formula	symmetry	functional	result
CsFe₂PdBr₈	P1	r2SCAN+U+rVV10 shifted to the HSE06 gap	index of refraction at 589 nm along a principal axis tilted 32° from a 2.16; n (λ = 589 nm, E at 8° to b) 2.25; principal refractive index at 589 nm (axis inclined 16° to c) 2.27
TiNiB₃	Cmcm	r2SCAN + spin-orbit coupling	orbital magnetic moment of nickel with spins along the b axis 0.006 μ_B; orbital moment per Ni atom (M ∥ a) 0.002 μ_B
LaIr3Al2	P6/mmm	r2SCAN	per-atom electron population of the occupied La(5d) states 2.1; mean energy of the filled lanthanum 5d states measured from the Fermi level -2.70 eV; per-atom electron population of the occupied La(4f) states 0.2; mean energy of the filled lanthanum 4f states measured from the Fermi level -1.94 eV; per-atom electron population of the occupied Ir(5d) states 8.1; mean energy of the filled iridium 5d states measured from the Fermi level -2.70 eV
YMg₂P₂	P3̄m1	r2SCAN	principal EFG component Vzz at the Y site -0.09 ×10²¹ V/m²; ηQ(Y) 0.00; principal EFG component Vzz at the Mg site 0.07 ×10²¹ V/m²; ηQ(Mg) 0.00; absolute value of eQV_zz/h at the magnesium nucleus 0.339 MHz; highest pure quadrupole resonance frequency of magnesium 0.102 MHz